DFT-r2SCAN run on α-BaCaAlF7 finished: gap slope with pressure = 87.2 meV/GPa, calculated gap slope with log volume = -5.98 eV, calculated least direct gap slope with log volume = -5.98 eV, hydrostatic bulk modulus = 68.5 GPa
DFT-r2SCAN run on Y2Mn4Zn3C3 [C2/c] finished: volume = 13.7 Å³/atom
DFT-r2SCAN run on BaIn6Ge2 [P4/mmm] finished: colour CIELAB (L*) = 89, colour CIELAB (a*) = 0.00, colour CIELAB (b*) = 1, colour CIELAB (C*) = 1
r2SCAN+rVV10 run on CaZrBi [I4/mmm] finished: volume = 27.7 Å³/atom
r2SCAN+rVV10 shifted to the HSE06 gap run on Cs2CaCdP2 [P-4m2] finished: calculated onset above band gap = 0.13 eV, onset of direct absorption at 10 per μm = 2.64 eV, direct absorption at 589 nm = 2.3 per μm, efficiency of an ideal solar cell 0.5 μm thick by direct absorption = 22.2 %
r2SCAN+U run on K3Mn(AsO4)2 [C2/m] finished: nearest neighbours (As–O) = 1.66 Å, nearest neighbours (Mn–O) = 1.96 Å, nearest neighbours (K–O) = 2.60 Å
r2SCAN+rVV10 run on Rb2SrUTe4 [P2/m] finished: energy above hull = 1 meV/atom, cohesive energy = 3.88 eV/atom, density = 5.28 g/cm³, formation energy with spin-orbit coupling = -1.417 eV/atom
DFT-r2SCAN run on Ti3VAl2 [P-3m1] (remark: metallic, and in good metals electrons carry most of the heat) finished: bulk over shear modulus = 1.56, longitudinal sound speed = 7.03 km/s, transverse sound speed = 4.13 km/s, mean sound speed = 4.58 km/s, Debye temperature = 541 K, minimum lattice thermal conductivity = 1.3 W/(m K)